Simulation summary

tetragonal BeCu<sub>2</sub>GeSe<sub>4</sub> [No. 82] by r2SCAN meta-GGA => formation energy per atom -0.46 eV atom⁻¹